{"formula": "bare (110) face of GaAs", "case": "surface As atom (bonded to 3 Ga, and to Pt of the adsorbate; 0.2 Å below the adsorbate-free surface's top heavy atom) beside intact adsorbed Pt(MeCp)Me3, at a coverage of 0.74/nm²", "xc": "r2SCAN ΔSCF on r2SCAN+rVV10 geometries", "remark": "its lab check passed, but had no case like this; partly dissociated, with a bond stretched by over 18%", "ΔBE(As 3d5/2) vs. the substrate peak [eV]": 0.06, "initial-state contribution to the substrate-referenced arsenic 3d5/2 binding-energy shift [eV]": -0.04, "As 3d5/2 XPS shift due to final-state effects, measured from the substrate's own peak [eV]": 0.10}
{"formula": "bare AlN(10-10)", "case": "As atom (bonded to 3 H, and to Al of the surface) of intact adsorbed AsH3, coverage 1.08 per nm²", "xc": "r2SCAN ΔSCF on r2SCAN+rVV10 geometries", "remark": "not checked against measurements; at best metastable, as a reacted form is lower", "XPS chemical shift of As 3d5/2 vs. As bonded to 3 H in AsH₃(g) [eV]": -0.46, "As 3d5/2 BE shift, initial-state part (reference: As bonded to 3 H in gas-phase AsH₃) [eV]": 1.41, "As 3d5/2 final-state shift (screening part only) vs. As bonded to 3 H in AsH₃(g) [eV]": -1.87}
{"formula": "pristine (0001) facet of β-phase Si₃N₄", "case": "As atom (in AsH; bonded to H, and to N and Si of the surface) of reacted AsH3 (split into AsH (on N and Si), H (on Si) and H (on N)), at a coverage of 0.67/nm²", "xc": "HSE06 ΔSCF on r2SCAN+rVV10 geometries", "remark": "not checked against measurements; the surface is metastable, as it has a lower form; other products may be lower", "XPS chemical shift of As 3d5/2 vs. As bonded to 3 H in AsH₃(g) [eV]": -1.16}
{"formula": "F/a-Al₂O₃ at 7.2 F atoms nm⁻²", "case": "As atom (bonded to 3 H, and to Al of the surface) of intact adsorbed AsH3, at a coverage of 0.90/nm²", "xc": "PBEsol ΔSCF on r2SCAN+rVV10 geometries", "remark": "not checked against measurements; one small patch, and a learned potential made the glass; the surface is metastable, as it has a lower form", "XPS chemical shift of As 3d5/2 vs. As bonded to 3 H in AsH₃(g) [eV]": 1.07}